At the HSE06-D3(BJ)//r²SCAN+rVV10 level, the reaction O-H* + Ru(dmbd)(CO)3 → O-Ru(CO)3(dmbd·H)* (Ru(dmbd)(CO)3 = tricarbonyl(2,3-dimethylbutadiene)ruthenium) on methylated amorphous SiO2 (a model of SiOCH), with 2.8 Si-CH3 and 1.4 OH per nm² (1.45 nm² cell) (remark: not checked against measurements; one patch of a glass that a learned potential made; the slab may have a lower form) shows a reaction energy to the adsorbed products, relative to the separated reactants of -0.66 eV. At the r²SCAN+rVV10 level, the reaction O-H* + HfI4 → O-HfI3* + HI on amorphous MoO3 with 4.1 OH per nm² (a model of molybdenum's native oxide) (1.46 nm² cell) (remark: not checked against measurements; a structure isn't fully relaxed; one patch of a glass that a learned potential made) shows a reaction energy including product desorption, relative to the separated reactants of -0.75 eV and a by-product desorption energy of 0.46 eV. According to r²SCAN+rVV10, the etch step CH3F(g) → CH3 (on 3 Mo) + F (on 3 Mo) (CH3F breaking its C-F bond) on bare Mo(110) surface (1.12 nm² cell) (remark: not checked against measurements) has an energy change from the separated reactants to the product of -2.93 eV. According to optB88-vdW//rev-vdW-DF2, splitting of chemisorbed CH3CCH2 into adsorbed CH2CCH2 and a hydrogen adatom on Si-terminated NiSi2(111) (remark: not checked against measurements) has a ΔE_rxn (species adsorbed separately) of 0.07 eV. At the rev-vdW-DF2 level, the reaction SiCl2CH3* → SiClCH3* + Cl* on Ir(111) (remark: not checked against measurements) shows a ΔE_rxn (species adsorbed separately) of -0.45 eV. According to RPBE//rev-vdW-DF2, scission of HI* to H* + I* on MnP-structured RhSi(011) with Si termination (axes b < a < c) (remark: not checked against measurements) has a ΔE_rxn (species adsorbed separately) of -1.17 eV. At the r²SCAN+rVV10//rev-vdW-DF2 level, the reaction MoOI3* → MoI3* + O* on Si-terminated Mo3Si(110) (remark: this method puts whole depositions too far uphill) shows a ΔE_rxn (species adsorbed separately) of -0.06 eV. At the rev-vdW-DF2 level, the dissociation of adsorbed SiH3 into adsorbed SiH2 and H on the Ni/Si-terminated NiSi(111) surface (remark: not checked against measurements) shows a ΔE_rxn (species adsorbed separately) of -0.44 eV. At the optB88-vdW//rev-vdW-DF2 level, the reaction SiCl2I2* → SiClI2* + Cl* on Si-terminated tetragonal WSi2(112) (remark: not checked against measurements; an adsorbate has partly split) shows a ΔE_rxn (species adsorbed separately) of -0.60 eV. At the r²SCAN+rVV10//rev-vdW-DF2 level, the reaction CNH2* → CNH* + H* on Mo/N-terminated β-Mo2N(001) (remark: not checked against measurements; the program warned about an electronic state) shows a ΔE_rxn (species adsorbed separately) of 0.02 eV. According to RPBE//rev-vdW-DF2, scission of AlHBr2* into AlHBr* and Br* on γ-TiAl(110) terminated by Al (remark: this method puts whole depositions too far uphill) has a ΔE_rxn (species adsorbed separately) of 0.22 eV. According to rev-vdW-DF2, the dissociation of adsorbed Al(CH3)2ClI into adsorbed Al(CH3)2I and Cl on the Al/Sc-terminated Al3Sc(111) surface (remark: this method puts whole depositions too far uphill) has a ΔE_rxn (species adsorbed separately) of -0.22 eV. At the rev-vdW-DF2 level, the dissociation step OH(a) → H(a) + O(a) on Ni2Si(100) (δ phase, Ni termination, b < a < c) (remark: not checked against measurements) shows a ΔE_rxn (species adsorbed separately) of 0.12 eV. According to RPBE//rev-vdW-DF2, the reaction AlH(acac)* → AlH* + acac* on Ru(0001) (acac: acetylacetonate) (remark: this method puts whole depositions too far uphill) has a ΔE_rxn (species adsorbed separately) of 1.98 eV. According to HSE06-D3(BJ)//r²SCAN+rVV10, the reaction SiHCl* → SiH* + Cl* (decomposition of an adsorbed fragment; the group's Cl moves to a surface Si atom that is two bonds from its site) bridging the two atoms of one dimer (Si and Si) on otherwise clean Si(001)-2×1 (2.36 nm² cell) (remark: not checked against measurements) has a Δ_rE of 0.12 eV. According to RPBE//rev-vdW-DF2, the reaction Si2H6* + I* → SiH3SiH2* + HI* on Cu(111) (remark: not checked against measurements; an adsorbate has partly split) has a ΔE_rxn (species adsorbed separately) of 1.37 eV.